Calculated properties

At the DFT (r2SCAN) level, CaAgAuGeS4 (No. 5) shows an atomic volume of 23.1 A^3/atom. At the hybrid DFT (HSE06) level, MgZnHg2Te4 (I-42m) (+3% biaxial strain in the (001) plane, other dimensions held) shows a calculated minimum direct band gap of 0.955 eV, a strain energy Es of 15.51 meV per atom and a mean in-plane stress (negative in compression) of 2.378 GPa. According to DFT (PBEsol), LaYAl2O6 (P4/mmm) has an atomic volume of 10.3 A^3/atom. According to r2SCAN+rVV10, ordered Sb2Se0.5S0.5 (No. 164) (lattice parameters set to Bi4SeS values) has an electronic DOS in a window of about ±0.4 eV centered on the Fermi energy of 0.508 states/eV per atom. At the MACE-MPA-0 (machine-learned potential) level, ScPbIO6 (No. 149) shows a lowest zone-center optical phonon frequency (negative if imaginary) of 66.64 1/cm. According to DFT (PBEsol), Ag3O2 (No. 166) has a K0 of 45 GPa. At the PET-OMAD-S (machine-learned potential) level, beta-SnS (Cmcm) (+3% biaxial strain in the (001) plane) shows a strain energy Es of 7.750 meV per atom and a mean in-plane stress (negative in compression) of 1.719 GPa. At the DFT (r2SCAN) level, Hg2Cd4S3Se3 (No. 156) (pressure: 2 GPa) shows an atomic volume of 26.5 A^3/atom.